Simulation summary

Crystal, Case, Method, Remark, Result
aqueous-phase scission of the tungsten–oxygen bond in WO2(OH)-OWO2OH (a molecular model for WO3) by H3PO4, "without additional explicit water molecules, etchant 1 mol L⁻¹, route in which the metal binds the incoming group first", LC-ωPBE-D3(BJ)/SMD//B3LYP-D4, "this method missed its lab check; in ωB97M-V/SMD it lies below a neighboring minimum, so is no barrier from that side; includes the metal's uptake of water; the metal may hold too few waters; forms with a further bridge, which can be much lower, were left out", "Gibbs energy of the third transition state relative to the separated reactants (W-O breaks, 25 °C) 3.0 kJ/mol"
hydroxylated m-HfO2(-111) with 2.3 terminal and 2.3 bridging OH groups per nm², "band of the bend of OH bonded to two Hf (mixed with the motion of the slab's own bonds; the 5th highest in wavenumber of 5 such; one mode per cell) at the reacting site before the step O-H* + RuCp2 → O-Ru(C5H5)* + CpH, simulation cell of 1.3 nm²", PBEsol, not checked against measurements, "infrared intensity (per cell, field normal to the surface) 32 km/mol"
gas-phase reaction NiCl2 + SiH4 → NiHCl + SiH3Cl, -, transition-state theory on CCSD(T)//PBE0-D3(BJ), not checked against measurements; the saddle lies below the separated products; the program warned about an electronic state; a large T1 diagnostic; oxidative addition wasn't searched, log10 of the rate per molecule in s⁻¹ under 100 Pa of the co-reactant (200 °C) -2.9; log10 of the rate per molecule in s⁻¹ under 100 Pa of the co-reactant (300 °C) -1.6; log10 of the rate per molecule in s⁻¹ under 100 Pa of the co-reactant (400 °C) -0.7
the reaction Hf(HCl)(NH)Cl2* → Hf(NH)Cl2* + HCl* on Hf/N-terminated HfN(100), -, RPBE//rev-vdW-DF2, freeing the products takes more than this barrier; a reactant or product has no intact minimum; further bonds break past the saddle, activation barrier from the adsorbed reactant 0.01 eV